Relaxed structures from a DFT study of Se on Ge's site at the 30° Shockley partial in Ge (Fd-3m)

They can include metastable forms and reference structures, such as a clean host or a free molecule. Learned potentials proposed many of the starting structures, and made any amorphous part.

The defect in the dipole's cell (Ge575Se, charge -2), relaxed in r2SCAN:
576
Lattice="21.4749 -19.7064 0.976 20.3655 19.7064 -0.8394 0 0 16.0607" pbc="T T T"
Ge 12.502 6.942 -0.276
Ge 12.512 9.427 -0.33
Ge 28.77 10.24 -0.292
Ge 17.222 6.144 -0.152
Ge 26.49 6.957 -0.186
Ge 26.469 9.406 -0.199
Ge 14.85 10.245 -0.21
Ge 14.876 12.718 -0.196
Ge 17.279 3.685 -0.076
Ge 24.239 3.681 -0.063
Ge 24.184 6.134 -0.127
Ge 19.544 6.958 -0.123
Ge 19.525 9.416 -0.143
Ge 21.845 10.232 -0.141
Ge 21.855 12.69 -0.117
Ge 17.218 13.521 -0.127
Ge 24.17 13.511 -0.147
Ge 24.211 15.968 -0.081
Ge 21.938 2.856 -0.034
Ge 17.283 15.983 -0.05
Ge 19.623 16.808 -0.027
Ge 19.742 -0.419 0.101
Ge 26.604 -0.437 0.135
Ge 15.199 0.404 0.088
Ge 22.041 0.4 0.085
Ge 19.884 -2.875 0.201
Ge 12.936 -0.433 0.17
Ge 12.97 -2.904 0.294
Ge 26.857 -2.88 0.288
Ge 29.323 -6.949 0.434
Ge 10.746 -6.306 0.454
Ge 10.741 -3.899 0.457
Ge 31.641 -3.598 0.478
Ge 8.412 -7.033 0.575
Ge 31.656 -6.088 0.55
Ge 6.145 -2.898 0.696
Ge 34.017 -2.846 0.876
Ge 6.208 -0.414 0.866
Ge 3.954 0.427 0.959
Ge 41.286 -0.426 1.081
Ge 38.994 0.417 1.131
Ge 4.233 2.885 1.178
Ge 34.217 -0.394 1.308
Ge 6.599 3.685 1.263
Ge 6.647 6.152 1.361
Ge 34.547 3.768 1.475
Ge 34.576 6.205 1.522
Ge 8.996 6.941 1.581
Ge 29.952 6.981 1.647
Ge 32.251 2.965 1.696
Ge 29.944 9.427 1.677
Ge 11.344 10.271 1.653
Ge 9.602 -0.654 1.794
Ge 11.438 2.807 1.76
Ge 13.709 6.136 1.758
Ge 27.654 6.148 1.813
Ge 16.037 6.961 1.838
Ge 16.028 9.426 1.81
Ge 25.311 10.225 1.819
Ge 25.314 12.674 1.84
Ge 13.754 3.67 1.851
Ge 27.696 3.698 1.876
Ge 20.709 6.135 1.895
Ge 23.022 6.953 1.881
Ge 23 9.407 1.863
Ge 18.357 10.238 1.861
Ge 18.377 12.699 1.882
Ge 20.703 13.517 1.899
Ge 18.456 2.861 1.957
Ge 25.401 2.862 1.952
Ge 20.767 3.678 1.963
Ge 20.76 15.975 1.97
Ge 23.081 16.805 1.951
Ge 21.088 -15.989 2.147
Ge 16.285 -0.421 2.149
Ge 23.187 -0.423 2.119
Ge 30.016 -0.401 2.085
Ge 18.584 0.406 2.111
Ge 25.461 0.407 2.107
Ge 18.767 -16.82 2.166
Ge 21.137 -13.53 2.231
Ge 21.057 -3.696 2.22
Ge 16.418 -2.878 2.233
Ge 23.364 -2.877 2.231
Ge 11.75 0.382 2.15
Ge 16.519 -12.691 2.289
Ge 23.463 -12.711 2.252
Ge 23.478 -10.25 2.288
Ge 16.52 -10.243 2.322
Ge 18.831 -9.424 2.284
Ge 25.806 -9.436 2.342
Ge 18.806 -6.97 2.279
Ge 25.793 -6.973 2.328
Ge 14.17 -6.171 2.346
Ge 21.117 -6.152 2.272
Ge 14.127 -3.717 2.298
Ge 28.069 -3.684 2.334
Ge 11.891 -9.47 2.442
Ge 28.12 -6.147 2.414
Ge 9.584 -3.011 2.432
Ge 30.388 -2.821 2.428
Ge 32.193 0.615 2.351
Ge 30.49 -10.28 2.513
Ge 11.879 -7.029 2.472
Ge 32.838 -6.951 2.585
Ge 7.255 -6.222 2.602
Ge 7.28 -3.783 2.648
Ge 35.188 -6.161 2.781
Ge 7.577 0.374 2.792
Ge 35.236 -3.694 2.86
Ge 37.606 -2.896 2.942
Ge 2.84 -0.429 2.955
Ge 0.557 0.416 3.003
Ge 37.887 -0.437 3.134
Ge 35.627 0.404 3.208
Ge 7.801 2.826 3.25
Ge 35.699 2.884 3.415
Ge 33.421 7.012 3.549
Ge 10.174 6.078 3.625
Ge 10.17 3.582 3.695
Ge 31.086 3.875 3.662
Ge 31.087 6.282 3.672
Ge 12.508 6.939 3.739
Ge 12.513 9.423 3.689
Ge 28.785 10.231 3.716
Ge 26.496 6.969 3.828
Ge 26.474 9.417 3.816
Ge 14.851 10.241 3.808
Ge 14.877 12.711 3.824
Ge 14.949 2.856 3.905
Ge 28.857 2.884 3.879
Ge 17.27 3.679 3.945
Ge 17.214 6.141 3.866
Ge 24.191 6.139 3.889
Ge 19.538 6.956 3.894
Ge 19.524 9.416 3.872
Ge 21.844 10.234 3.874
Ge 21.861 12.693 3.895
Ge 17.217 13.517 3.894
Ge 24.18 13.512 3.866
Ge 24.23 15.971 3.929
Ge 21.941 2.861 3.984
Ge 24.243 3.685 3.954
Ge 17.278 15.978 3.97
Ge 19.615 16.806 3.992
Ge 22.223 -16.82 4.144
Ge 19.767 -0.416 4.124
Ge 26.625 -0.415 4.127
Ge 15.072 0.402 4.139
Ge 22.053 0.407 4.118
Ge 28.894 0.417 4.079
Ge 17.634 -15.98 4.195
Ge 24.56 -15.99 4.172
Ge 19.985 -12.702 4.249
Ge 17.588 -3.698 4.241
Ge 19.888 -2.872 4.219
Ge 12.766 -0.459 4.247
Ge 17.67 -13.524 4.274
Ge 24.62 -13.529 4.261
Ge 26.959 -12.716 4.335
Ge 19.992 -10.245 4.286
Ge 15.363 -9.425 4.34
Ge 22.311 -9.428 4.293
Ge 15.342 -6.976 4.341
Ge 22.289 -6.969 4.287
Ge 17.646 -6.152 4.289
Ge 24.61 -6.154 4.32
Ge 24.551 -3.696 4.259
Ge 12.972 -2.906 4.317
Ge 26.864 -2.865 4.306
Ge 13.064 -10.266 4.419
Ge 26.985 -10.246 4.362
Ge 29.332 -6.947 4.446
Ge 29.323 -9.43 4.494
Ge 10.699 -6.176 4.478
Ge 10.684 -3.713 4.49
Ge 31.679 -3.598 4.487
Ge 8.407 -7.028 4.588
Ge 31.67 -6.09 4.554
Ge 6.189 -2.93 4.701
Ge 6.405 -0.464 4.812
Ge 34.077 -2.86 4.872
Ge 4.106 0.406 4.921
Ge 32.306 0.626 4.926
Ge 41.253 -0.429 5.134
Ge 34.462 -0.422 5.196
Ge 38.977 0.417 5.186
Ge 4.258 2.876 5.181
Ge 6.614 3.677 5.259
Ge 34.587 3.781 5.443
Ge 6.658 6.148 5.366
Ge 34.593 6.217 5.525
Ge 32.294 2.989 5.559
Ge 9.002 6.941 5.592
Ge 29.939 7.031 5.711
Ge 29.937 9.461 5.721
Ge 11.344 10.276 5.668
Ge 11.403 2.792 5.793
Ge 13.697 6.126 5.781
Ge 27.654 6.158 5.831
Ge 16.025 9.42 5.828
Ge 25.311 10.223 5.837
Ge 13.733 3.654 5.874
Ge 27.698 3.706 5.882
Ge 20.711 6.138 5.91
Ge 16.029 6.954 5.858
Ge 23.024 6.955 5.896
Ge 22.999 9.408 5.879
Ge 18.357 10.233 5.877
Ge 18.382 12.693 5.896
Ge 25.308 12.671 5.863
Ge 20.709 13.515 5.912
Ge 30.272 -0.361 5.99
Ge 18.461 2.864 5.972
Ge 25.408 2.866 5.969
Ge 20.771 3.682 5.98
Ge 20.769 15.974 5.979
Ge 23.093 16.807 5.957
Ge 16.314 -0.421 6.123
Ge 23.222 -0.417 6.144
Ge 18.601 0.41 6.108
Ge 25.515 0.412 6.133
Ge 18.762 -16.817 6.181
Ge 21.084 -15.983 6.166
Ge 21.137 -13.524 6.247
Ge 21.063 -3.69 6.238
Ge 16.423 -2.877 6.242
Ge 23.373 -2.872 6.25
Ge 16.532 -12.68 6.296
Ge 23.462 -12.701 6.269
Ge 16.528 -10.233 6.335
Ge 23.482 -10.24 6.303
Ge 18.838 -9.417 6.3
Ge 18.811 -6.963 6.299
Ge 25.807 -6.958 6.341
Ge 21.123 -6.146 6.29
Ge 14.133 -3.716 6.321
Ge 28.102 -3.658 6.343
Ge 11.578 0.359 6.275
Ge 11.893 -9.462 6.431
Ge 25.812 -9.424 6.359
Ge 11.885 -7.027 6.437
Ge 14.177 -6.168 6.355
Ge 28.139 -6.129 6.424
Ge 30.434 -2.799 6.422
Ge 30.493 -10.279 6.528
Ge 32.837 -6.945 6.602
Ge 7.249 -6.231 6.625
Ge 9.549 -3 6.582
Ge 7.257 -3.793 6.698
Ge 35.188 -6.163 6.802
Ge 35.243 -3.697 6.885
Ge 2.914 -0.427 6.914
Ge 7.388 0.411 6.919
Ge 37.603 -2.891 6.963
Ge 0.634 0.417 6.973
Ge 37.812 -0.424 7.175
Ge 35.536 0.456 7.241
Ge 9.527 -0.648 7.259
Ge 7.763 2.846 7.285
Ge 35.678 2.92 7.425
Ge 31.138 3.745 7.618
Ge 10.165 6.084 7.646
Ge 33.432 7.022 7.555
Ge 10.148 3.59 7.721
Ge 31.131 6.194 7.663
Ge 12.511 9.432 7.707
Ge 28.769 10.247 7.743
Ge 12.5 6.946 7.758
Ge 26.493 6.958 7.849
Ge 26.47 9.408 7.834
Ge 14.851 10.242 7.826
Ge 14.881 12.712 7.841
Ge 14.963 2.855 7.916
Ge 28.87 2.897 7.883
Ge 17.22 6.147 7.882
Ge 24.187 6.136 7.906
Ge 19.542 6.961 7.91
Ge 19.524 9.419 7.89
Ge 21.844 10.235 7.891
Ge 21.854 12.692 7.915
Ge 17.223 13.517 7.905
Ge 24.169 13.512 7.886
Ge 29.096 0.454 8.03
Ge 21.944 2.859 8
Ge 17.276 3.688 7.957
Ge 24.247 3.683 7.972
Ge 17.293 15.977 7.979
Ge 24.209 15.969 7.952
Ge 19.632 16.808 8.004
Ge 22.243 -16.818 8.147
Ge 19.754 -0.414 8.143
Ge 26.781 -0.402 8.11
Ge 15.19 0.406 8.124
Ge 22.059 0.404 8.135
Ge 17.63 -15.976 8.211
Ge 24.576 -15.99 8.175
Ge 19.889 -2.869 8.235
Ge 12.928 -0.432 8.203
Ge 17.67 -13.518 8.288
Ge 24.629 -13.528 8.269
Ge 19.987 -12.698 8.265
Ge 26.967 -12.72 8.344
Ge 19.998 -10.24 8.301
Ge 22.318 -9.42 8.309
Ge 22.303 -6.961 8.301
Ge 17.64 -6.146 8.306
Ge 24.626 -6.142 8.334
Ge 17.586 -3.691 8.258
Ge 24.574 -3.682 8.272
Ge 12.968 -2.902 8.326
Ge 26.898 -2.857 8.319
Ge 13.052 -10.241 8.433
Ge 26.989 -10.247 8.375
Ge 15.363 -9.424 8.355
Ge 15.335 -6.975 8.358
Ge 29.325 -9.426 8.508
Ge 29.332 -6.94 8.463
Ge 10.745 -6.304 8.486
Ge 10.739 -3.898 8.49
Ge 31.672 -3.584 8.508
Ge 8.41 -7.029 8.61
Ge 31.668 -6.08 8.573
Ge 6.145 -2.9 8.728
Ge 34.059 -2.857 8.887
Ge 6.202 -0.415 8.9
Ge 3.947 0.426 8.993
Ge 41.333 -0.429 9.109
Ge 39.061 0.42 9.143
Ge 34.39 -0.407 9.226
Ge 4.232 2.884 9.209
Ge 6.597 3.687 9.294
Ge 6.648 6.154 9.392
Ge 34.587 3.792 9.474
Ge 34.599 6.226 9.538
Ge 32.271 3.07 9.645
Ge 8.995 6.946 9.613
Ge 29.955 7.004 9.688
Ge 29.944 9.444 9.72
Ge 11.342 10.287 9.688
Ge 9.597 -0.654 9.827
Ge 11.435 2.808 9.792
Ge 13.708 6.137 9.79
Ge 27.666 6.146 9.844
Ge 16.027 9.427 9.846
Ge 13.751 3.671 9.884
Ge 27.72 3.692 9.911
Ge 20.71 6.136 9.926
Ge 16.036 6.962 9.872
Ge 23.023 6.954 9.913
Ge 23 9.408 9.895
Ge 18.356 10.239 9.895
Ge 25.312 10.224 9.852
Ge 18.376 12.701 9.918
Ge 25.314 12.674 9.873
Ge 20.702 13.518 9.933
Ge 32.35 0.681 10.031
Ge 18.457 2.863 9.987
Ge 25.426 2.861 9.978
Ge 20.769 3.68 9.993
Ge 20.759 15.977 10.006
Ge 23.081 16.806 9.985
Ge 23.287 -0.413 10.132
Ge 30.137 -0.361 10.15
Ge 18.582 0.408 10.141
Ge 25.603 0.41 10.122
Ge 18.785 -16.816 10.181
Ge 21.101 -15.983 10.172
Ge 21.075 -3.685 10.249
Ge 16.283 -0.42 10.18
Ge 11.744 0.383 10.184
Ge 21.145 -13.524 10.259
Ge 16.538 -12.674 10.313
Ge 23.47 -12.704 10.282
Ge 16.532 -10.228 10.349
Ge 23.486 -10.241 10.318
Ge 18.842 -9.412 10.313
Ge 18.818 -6.959 10.308
Ge 21.131 -6.141 10.301
Ge 14.127 -3.714 10.329
Ge 16.418 -2.876 10.264
Ge 23.389 -2.868 10.262
Ge 25.814 -9.424 10.373
Ge 25.807 -6.957 10.358
Ge 14.172 -6.167 10.377
Ge 28.137 -6.128 10.446
Ge 28.101 -3.659 10.371
Ge 30.492 -10.273 10.545
Ge 11.895 -9.462 10.475
Ge 11.881 -7.024 10.505
Ge 9.581 -3.012 10.464
Ge 30.428 -2.801 10.457
Ge 32.835 -6.928 10.625
Ge 7.255 -6.223 10.638
Ge 7.279 -3.784 10.682
Ge 35.19 -6.154 10.815
Ge 7.571 0.375 10.824
Ge 35.243 -3.685 10.897
Ge 37.619 -2.898 10.971
Ge 2.837 -0.428 10.998
Ge 37.963 -0.445 11.139
Ge 0.554 0.416 11.05
Ge 35.726 0.422 11.164
Ge 7.799 2.826 11.281
Ge 35.726 2.894 11.417
Ge 33.435 7.007 11.572
Ge 10.167 3.583 11.727
Ge 31.076 3.856 11.651
Ge 10.173 6.079 11.655
Ge 31.103 6.274 11.702
Ge 12.512 9.429 11.719
Ge 12.506 6.943 11.769
Ge 26.476 9.412 11.847
Ge 14.848 10.247 11.842
Ge 28.786 10.228 11.759
Ge 28.864 2.849 11.92
Ge 14.949 2.855 11.934
Ge 17.215 6.14 11.897
Ge 24.196 6.134 11.916
Ge 19.537 6.956 11.925
Ge 26.502 6.962 11.859
Ge 19.524 9.416 11.903
Ge 21.844 10.234 11.905
Ge 14.871 12.72 11.861
Ge 21.861 12.693 11.928
Ge 17.213 13.522 11.929
Ge 24.179 13.513 11.898
Ge 21.95 2.859 12.008
Ge 17.27 3.679 11.974
Ge 24.254 3.679 11.981
Ge 17.273 15.983 12.009
Ge 24.23 15.971 11.962
Ge 19.61 16.808 12.029
Ge 19.791 -0.415 12.134
Ge 22.088 0.405 12.117
Ge 22.222 -16.819 12.175
Ge 17.658 -15.973 12.212
Ge 24.56 -15.989 12.203
Ge 19.894 -2.871 12.244
Ge 26.763 -0.389 12.178
Ge 15.07 0.401 12.168
Ge 17.68 -13.517 12.299
Ge 24.621 -13.527 12.292
Ge 19.994 -12.697 12.278
Ge 19.998 -10.239 12.315
Ge 22.317 -9.421 12.324
Ge 22.3 -6.962 12.317
Ge 17.649 -6.15 12.318
Ge 17.592 -3.696 12.269
Ge 24.576 -3.683 12.29
Ge 12.971 -2.906 12.348
Ge 26.895 -2.847 12.348
Ge 12.764 -0.46 12.278
Ge 29.083 0.405 12.259
Ge 26.96 -12.713 12.365
Ge 13.069 -10.267 12.449
Ge 26.987 -10.242 12.394
Ge 15.367 -9.424 12.369
Ge 15.345 -6.975 12.37
Ge 24.622 -6.144 12.352
Ge 29.324 -9.421 12.525
Ge 29.332 -6.935 12.485
Ge 10.699 -6.177 12.511
Ge 10.683 -3.714 12.521
Ge 8.408 -7.03 12.626
Ge 31.664 -6.057 12.597
Ge 31.634 -3.551 12.571
Se 32.485 0.68 12.557
Ge 6.188 -2.928 12.734
Ge 6.403 -0.463 12.847
Ge 34.046 -2.842 12.895
Ge 4.102 0.407 12.96
Ge 34.586 -0.411 13.15
Ge 41.23 -0.426 13.183
Ge 38.941 0.418 13.241
Ge 4.255 2.876 13.214
Ge 6.612 3.678 13.29
Ge 6.657 6.148 13.396
Ge 34.64 3.766 13.468
Ge 32.327 3.037 13.552
Ge 34.59 6.21 13.556
Ge 9.001 6.942 13.622
Ge 11.342 10.28 13.698
Ge 11.406 2.791 13.821
Ge 13.698 6.125 13.808
Ge 29.949 6.991 13.752
Ge 29.944 9.434 13.757
Ge 13.735 3.653 13.904
Ge 27.703 3.691 13.924
Ge 20.713 6.135 13.937
Ge 27.654 6.143 13.862
Ge 16.029 6.954 13.887
Ge 23.025 6.951 13.922
Ge 16.026 9.421 13.858
Ge 23 9.405 13.907
Ge 18.356 10.234 13.908
Ge 25.31 10.221 13.866
Ge 18.381 12.695 13.928
Ge 25.309 12.669 13.892
Ge 20.707 13.516 13.944
Ge 18.463 2.862 13.997
Ge 25.409 2.858 14
Ge 20.773 3.679 14.004
Ge 20.767 15.975 14.012
Ge 23.091 16.808 13.99
Ge 16.321 -0.423 14.143
Ge 18.611 0.407 14.12
Ge 25.515 0.402 14.14
Ge 18.755 -16.817 14.214
Ge 21.079 -15.986 14.199
Ge 23.223 -0.421 14.152
Ge 21.134 -13.527 14.28
Ge 16.535 -12.69 14.326
Ge 23.459 -12.705 14.3
Ge 23.479 -10.244 14.334
Ge 18.836 -9.422 14.33
Ge 18.808 -6.967 14.328
Ge 21.121 -6.149 14.319
Ge 14.134 -3.72 14.35
Ge 21.063 -3.693 14.264
Ge 16.423 -2.879 14.27
Ge 23.373 -2.876 14.275
Ge 11.582 0.359 14.305
Ge 16.524 -10.239 14.365
Ge 25.808 -9.427 14.389
Ge 25.804 -6.962 14.375
Ge 14.176 -6.173 14.385
Ge 28.115 -3.649 14.385
Ge 30.448 -0.204 14.355
Ge 11.893 -9.472 14.461
Ge 11.885 -7.034 14.467
Ge 28.13 -6.122 14.463
Ge 30.407 -2.695 14.513
Ge 30.492 -10.277 14.558
Ge 32.827 -6.939 14.636
Ge 9.55 -3 14.612
Ge 7.248 -6.229 14.657
Ge 7.257 -3.792 14.729
Ge 35.172 -6.143 14.832
Ge 35.217 -3.667 14.925
Ge 7.394 0.412 14.948
Ge 37.581 -2.886 14.999
Ge 2.902 -0.425 14.951
Ge 0.615 0.416 15.017
Ge 37.712 -0.413 15.222
Ge 9.532 -0.648 15.288
Ge 35.397 0.476 15.35
Ge 7.765 2.847 15.314
Ge 35.664 2.927 15.492
Ge 33.415 6.986 15.591
Ge 10.151 3.59 15.749
Ge 31.119 3.593 15.696
Ge 10.166 6.083 15.674
Ge 31.13 6.093 15.692
Ge 28.811 2.813 15.936
Ge 14.966 2.853 15.944
Ge 28.867 0.357 16.107
Ge 22.235 -16.819 16.183
Ge 17.625 -15.983 16.25
Ge 24.571 -15.992 16.207
Ge 17.66 -13.526 16.325
Ge 24.625 -13.53 16.3
Ge 19.978 -12.707 16.298
Ge 19.989 -10.25 16.333
Ge 22.308 -9.432 16.34
Ge 22.288 -6.976 16.333
Ge 17.634 -6.155 16.336
Ge 17.581 -3.698 16.286
Ge 24.547 -3.706 16.305
Ge 26.965 -12.724 16.375
Ge 26.985 -10.252 16.406
Ge 15.353 -9.442 16.386
Ge 15.329 -6.988 16.388
Ge 24.607 -6.161 16.365
Ge 13.042 -10.267 16.463
Ge 29.32 -9.432 16.539
